Computed values

## low-density amorphous InGaZnO4 (5.53 g/cm³), O atom (bonded to 1 In, 1 Ga and 1 Zn; 3.13 Å from the defect) at an O vacancy (charge +2; the missing O was bonded to 1 In and 3 Zn; nearest metals Zn at 2.1 Å, In at 2.2 Å, Zn at 2.7 Å, Zn at 2.8 Å and Ga at 3.3 Å)
HSE06 on r2SCAN geometries results
remark: such values missed their lab check; a learned potential made the glass
nuclear quadrupole coupling constant C_Q of ¹⁷O: 5.94 MHz